Calculated properties

Ca₂Pt₃CuSi₄ (P4̄m2, #115) was studied in PBEsol with spin–orbit coupling, where its superconducting gap equals 0.15 meV, its gap spread equals 45 %, its London penetration depth equals 54 nm, its coherence length equals 540 nm, its Sommerfeld coefficient with phonon enhancement equals 14 mJ/(K² mol of formula units) and its states of both spins at Fermi level equals 0.38 per eV per atom.

Within r²SCAN and r²SCAN+rVV10, trigonal selenium (remark: signs depend on the cell's orientation) is found to have a Pockels coefficient (r11) of -11.3 pm/V and a Pockels coefficient (r41) of 0.02 pm/V.

Within r²SCAN, half-Heusler ZrPtSn is found to have a highest polar longitudinal frequency of 206 cm-1.

Hole transport in Ba₂HfO₄ (I4/mmm, #139) was studied in r²SCAN with spin–orbit coupling, where its Seebeck coefficient at 300 K (doping 1e+18 per cm³) equals 694 μV/K, its Seebeck coefficient at 300 K (doping 1e+19 per cm³) equals 496 μV/K, its Seebeck coefficient at 300 K (doping 1e+20 per cm³) equals 300 μV/K and its Seebeck coefficient at 300 K (doping 1e+21 per cm³) equals 123 μV/K.

Hole transport in ZnIn₂SnO₆ (R3, #146) was studied in HSE06 with spin–orbit coupling, where its Seebeck coefficient at 600 K (doping 1e+18 per cm³) equals 870 μV/K, its Seebeck coefficient at 600 K (doping 1e+19 per cm³) equals 672 μV/K, its Seebeck coefficient at 600 K (doping 1e+20 per cm³) equals 474 μV/K and its Seebeck coefficient at 600 K (doping 1e+21 per cm³) equals 276 μV/K.

Ca₄Hf₄O₁₁ (Pm, #6) was studied in r²SCAN, where its highest polar longitudinal frequency equals 791 cm-1.

LaGaOS₂ (Pca2₁, #29) (600 K) was studied in r²SCAN, where its lattice thermal conductivity equals 2.5 W/(m K), its isotopically pure lattice thermal conductivity equals 2.5 W/(m K), its lattice thermal conductivity in 100 nm grains equals 1.9 W/(m K), its lattice thermal diffusivity equals 1.3 mm²/s, its isochoric heat capacity equals 1.98 MJ/(m³ K) and its heat capacity weighted anharmonic linewidth percent of frequency equals 3.2.

Within r²SCAN+rVV10, MgCl₂·2H₂O (C2/m, #12) is found to have a highest phonon frequency of 3662 cm-1, a highest longitudinal phonon frequency at gamma of 3662 cm-1, a mean phonon frequency of 877 cm-1, a Debye temperature of the mean phonon frequency of 1682 K, a widest phonon gap of 1877 cm-1 and a zero point energy of 163.1 meV/atom.

Within r²SCAN with spin–orbit coupling, hole transport in KSnSb (P6₃mc, #186) (remark: The undoped crystal's own electrons and holes change the coefficient by 10 μV/K or more up to 10¹⁸ per cm³ at 600 K and up to 10¹⁹ at 900 K, and the second set's often at heavier doping and lower temperature too. Those values, of which some even have their sign reversed, hang on the gap, and on giving electrons and holes the same relaxation time. r2SCAN usually makes a gap too narrow. HSE06 gives these bands a gap of 0.64 eV) is found to have a Seebeck coefficient at 600 K (doping 1e+18 per cm³) of 345 μV/K, a Seebeck coefficient at 600 K (doping 1e+19 per cm³) of 271 μV/K and a Seebeck coefficient at 600 K (doping 1e+20 per cm³) of 119 μV/K.

Within r²SCAN+U, FeSiP3O11 (R-3c) is found to have a rms displacement at 298 K (O, c) of 0.100 Å and a rms displacement at 298 K (O, perpendicular to c) of 0.098 Å.

Within r²SCAN and r²SCAN+rVV10, Hg₂CdS₃ (Cmc2₁, #36) is found to have a static dielectric constant of 15.4.

TiRhAs (Pnma) was studied in r²SCAN, where its mean on site force constant (Ti) equals 125 N/m, its mean on site force constant (Rh) equals 178 N/m and its mean on site force constant (As) equals 216 N/m.

Within r²SCAN+rVV10, Nb₂NiSe₂S₄ (C2/m, #12) (300 K) is found to have a cubic forces at classical thermal displacements percent of harmonic of 15, a four phonon percent of heat carrying phonons scattering of 4 and a tunnelling percent of conductivity of 0.00.

La₂CrSbO₇ (Imma, #74) was studied in r²SCAN+U (remark: without LO-TO splitting), where its highest zone-center phonon frequency equals 718 cm⁻¹.

AgGeBO4 (I-4) was studied in r²SCAN, where its elastic constant (C11) equals 200 GPa, its elastic constant (C12) equals 81.3 GPa, its elastic constant (C13) equals 103 GPa, its elastic constant (C33) equals 162 GPa, its elastic constant (C44) equals 34.3 GPa and its elastic constant (C66) equals 49.3 GPa.

Within r²SCAN with spin–orbit coupling, electrons in the conduction band of anti-Ruddlesden-Popper Sr₄P₂O (I4/mmm, #139) is found to have a Seebeck coefficient at 600 K (doping 1e+18 per cm³) of -456 μV/K, a Seebeck coefficient at 600 K (doping 1e+19 per cm³) of -262 μV/K and a Seebeck coefficient at 600 K (doping 1e+20 per cm³) of -101 μV/K.